Computed values

r2SCAN+rVV10 run on (111)B-oriented GaAs with a clean 2×2 surface, neutral O atom on As's site, 1.66 nm² slab cell (remark: this method missed its lab check; includes a rearrangement of the surface; the dopant has lost some of that site's bonds) finished: energy of segregation from the 5th atomic layer into an adatom's place (negative when favoured) = 0.06 eV, segregation energy from the fifth atomic layer to an adatom-bearing site in the top atomic layer (negative if favorable) = -0.46 eV